DFT results

Sn₄Pb₂S₃Se₃ in Pm, under uniaxial strain of -1.5% in the [001] direction by PBE → cell parameter a 7.384 Å, cell length b 4.255 Å, cell parameter along the c axis 10.35 Å, density ρ 6.242 g cm⁻³, mean nearest-neighbor separation 2.894 Å, shortest S–X distance (X in the first shell) 2.834 Å